Al7Ga2P3As6 (Cm); PBE+D3 (remark: doubtful: it includes the strain energy of another functional's geometry); alloy formation enthalpy from the P3m1 parent compounds Ga3PAs2 and Al3PAs2: 3.863 meV/atom